First-principles data

Within PET-OMat-S+D3(BJ) (machine-learned potential), Rb2TiCl4Br2 (I4/mmm, #139) (+1.6% biaxial strain parallel to (001)) is found to have an atomic volume of 29 Å³/atom.